First-principles data

crystal; space group; case; method; result
Zr2Co2GeSb; I-42d; -; SOGGA11; density of states within about 0.4 eV of the Fermi level 1.193 states/eV per atom
Ag₂CuAlS₄; No. 82; -; PBEsol; volume 20.0 Å³ per atom
Mg₂CuGaSe₄; No. 82; -; MS-B86bl; hole mass (harmonic mean over directions) 0.574 m_e
B2 VRu; -; atoms initially in the CsCl-type arrangement; PET-OMat-S (machine-learned potential); "shear modulus (Hill average) 68.56 GPa; Young's modulus (Hill average) 186.8 GPa; elastic constant C11 285.0 GPa; elastic constant C12 197.5 GPa; elastic constant C44 92.66 GPa; Poisson's ratio (Hill average) 0.363"